[r2SCAN+D3(BJ)-ATM] Mg2InN(11-20) slab (space group R-3m, #166), 8.0 Å film: work function Φ = 3.9 eV
[LDA] MoFe2Al(1 1 0) slab (space group Fm-3m, #225), 10.2 Å film (remark: not the ground state): theoretical electronic band gap = 0.0 eV
[LDA] Hf2Se, (0001) film, about 12 Å thick, with Sn for the outermost Hf: density of states within about 0.2 eV of the Fermi energy = 0.451 states/eV per atom
[MACE-MPA-0 (machine-learned potential)] Fe2Ir (space group C2/m): G_H = 73.81 GPa, polycrystalline Young's modulus (Hill) = 194.6 GPa, VRH Poisson's ratio = 0.319, longitudinal sound velocity v_l (polycrystalline) = 4.598 km s⁻¹, polycrystalline transverse sound velocity = 2.373 km s⁻¹, Θ_D (elastic) = 337.9 K